DFT results

compound; space group; system; theory; result
BaCaGe2O6; Fm-3m; -; PBEsol; E_form -2.23 eV/atom
paramontroseite VO2; Pnma; -1.2% biaxial strain in the (010) plane; PBEsol+U; "near-Fermi-level density of states (DOS, window half-width ≈ 0.4 eV) 0.114 states/eV per atom; spin polarization near the Fermi level 99.96 %; largest atomic spin magnetic moment 1.087 Bohr magnetons"
TcNiPdSe6; P312; -; r2SCAN+rVV10; "near-Fermi-level density of states (DOS, window half-width ≈ 0.2 eV) 0.457 states/eV per atom; spin polarization near the Fermi level -32.36 %; largest atomic spin magnetic moment 1.995 Bohr magnetons"
tetragonal perovskite KNbO3; -; -1% axial strain in the [001] direction; r2SCAN; calculated VBM–CBM gap 1.99 eV